Computed values

Na3LiCe2O6 (space group C2/m) / r2SCAN shifted to the HSE06 gap / refractive index at long wavelengths 1.88 / electronic permittivity 3.54 / refractive index at 589 nm 1.93 / birefringence at long wavelengths 0.127 / birefringence at 589 nm 0.143 / Abbe number 27